DFT results

Q: What does HSE06 give for DyAuPd4 [F-43m, #216]?
A: The density of states N(E) averaged over approximately EF ± 0.2 eV is 1.700 states/eV per atom, the spin polarization near the Fermi level is -69.29 % and the maximum atom-resolved spin moment is 4.635 Bohr magnetons.

Q: What does PBEsol give for delafossite ScCuO2 [R-3m] (+3% biaxial strain in the (11-20) plane)?
A: The ΔE vs. the undeformed cell is 22.32 meV per atom and the average in-plane stress (tensile positive) is 9.393 GPa.

Task: estimate the HSE06 result for CsRbIn2Br4 [C2] (C2 order with 67% unlike pairs).
Answer: computed electronic band gap 2.9 eV

Task: estimate the PBEsol result for Ca3Y2MoO9 [P-3m1, #164].
Answer: volume per atom 14 Å³ per atom